{"formula": "orthorhombic Au4 Cr1 Pd3", "sg": "Immm, No. 71", "xc": "DFT-r2SCAN", "avg. Bader vol. (Cr) [Å^3]": 10.9, "avg. Bader vol. (Pd) [Å^3]": 15.9, "avg. Bader vol. (Au) [Å^3]": 17.6}
{"formula": "monoclinic Pt2 Rh2 W1", "sg": "C2/m, No. 12", "xc": "DFT-r2SCAN", "ρλ figure of merit along the worst transport axis [×10⁻¹⁶ Ω m²]": 9.70}
{"formula": "orthorhombic Se2 Sr1", "sg": "Pnma, No. 62", "xc": "r2SCAN+rVV10", "second-order elastic constant C11 [GPa]": 86.2, "second-order elastic constant C12 [GPa]": 38.3, "second-order elastic constant C13 [GPa]": 31.7, "second-order elastic constant C22 [GPa]": 98.2, "second-order elastic constant C23 [GPa]": 26.4, "second-order elastic constant C33 [GPa]": 92.4}
{"formula": "tetragonal Ag1 Al2 Ga1 Li4", "sg": "P4̄m2, No. 115", "xc": "DFT-r2SCAN", "wavelength of the reflectance dip [nm]": 600, "R_min at the reflectivity dip [%]": 34}
{"formula": "trigonal F9 Mn2 Sn1 Tl3", "sg": "P3̄m1, No. 164", "xc": "r2SCAN+U", "atomic volume [Å³/atom]": 16.8}
{"formula": "KTcCl3", "sg": "C2/c", "xc": "r2SCAN+rVV10", "energy spacing of the two uppermost valence bands [eV]": 0.00}
{"formula": "rhombohedral Mg2 Pd3 Si1", "sg": "R3̄m, No. 166", "xc": "DFT-r2SCAN", "bulk elastic modulus [GPa]": 131}
{"formula": "RbOsBr6", "sg": "R-3m", "xc": "r2SCAN+rVV10", "valence-band hole effective mass within the ab plane [m0]": 1.0, "m_h* along c [m0]": 3.3}
{"formula": "tetragonal Ba2 N2 O2 U1", "sg": "I4/mmm, No. 139", "xc": "DFT-r2SCAN", "n(O 2p) per atom summed over filled states": 5.0, "occupied O 2p band center relative to the valence band maximum [eV]": -3.04, "n(N 2p) per atom summed over filled states": 3.9, "occupied N 2p band center relative to the valence band maximum [eV]": -2.26}
{"formula": "Sc2MgAu4Ga", "sg": "R-3m", "xc": "DFT-r2SCAN", "remark": "metallic, and in good metals electrons carry most of the heat", "K/G": 6.07, "longitudinal sound velocity [km s⁻¹]": 3.49, "shear sound velocity [km s⁻¹]": 1.28, "v_m [km s⁻¹]": 1.46, "θ_D [K]": 165, "minimal lattice thermal conductivity (k_min) [W/(m K)]": 0.49}
{"formula": "trigonal La1 Mo1 O6 U1", "sg": "P3̄1c, No. 163", "xc": "r2SCAN+U shifted to the HSE06 gap", "calculated absorption onset energy minus bandgap [eV]": 0.02, "direct absorption onset at α = 10 μm⁻¹ [eV]": 2.53, "absorption coefficient at 589 nm from direct transitions [per μm]": 0.65, "ideal PCE at 0.5 μm absorber thickness (direct transitions only) [%]": 23.2}
{"formula": "orthorhombic Ir1 Pd2 S2", "sg": "Ibam, No. 72", "xc": "DFT-r2SCAN", "interband ε_2 at 3 eV": 13, "interband ε_2 at 5 eV": 6.0}
{"formula": "monoclinic Ca1 La2 S4 Sr1", "sg": "P2/m, No. 10", "xc": "r2SCAN+rVV10", "principal component of the electric field gradient at the strontium site [×10²¹ V/m²]": -0.47, "asymmetry parameter η of the Sr EFG tensor": 0.58, "magnitude of the Sr quadrupole coupling constant [MHz]": 3.45, "highest-frequency Sr NQR line [MHz]": 0.559, "principal component of the electric field gradient at the calcium site [×10²¹ V/m²]": 0.17, "asymmetry parameter η of the Ca EFG tensor": 0.30}
{"formula": "orthorhombic C2 Sc1 Zr2", "sg": "Immm, No. 71", "xc": "DFT-r2SCAN", "real part of the dielectric constant at a wavelength of 633 nm": 4.9, "imaginary part of the relative permittivity at 633 nm": 11}
{"formula": "hexagonal H9 Re1 Sr1", "sg": "P6₃/mmc, No. 194", "xc": "DFT-r2SCAN", "CBM effective mass [m0]": 1.50}
{"formula": "tetragonal Ga1 Pt2 Y1 Zn1", "sg": "I4̄m2, No. 119", "xc": "DFT-r2SCAN", "remark": "metallic, and in good metals electrons carry most of the heat", "K/G": 4.56, "longitudinal sound velocity [km s⁻¹]": 3.90, "shear sound velocity [km s⁻¹]": 1.61, "v_m [km s⁻¹]": 1.82, "θ_D [K]": 206, "minimal lattice thermal conductivity (k_min) [W/(m K)]": 0.57}